First-principles data

Compound	Space group	System	Theory	Work function φ [eV]
ZrPtSi(001) surface	Pnma	terminated by Pt over Si	r²SCAN	4.35
CaAuSi(011) surface	Imm2	terminated by Ca over Si	r²SCAN	2.83
HfPdGa(10-10) surface	P-62c	terminated by Hf over Pd2Ga2	r²SCAN	4.29
La3TiBi5(10-11) surface	P6_3/mcm	terminated by a half-occupied layer of TiBi2 over La	r²SCAN+rVV10	3.91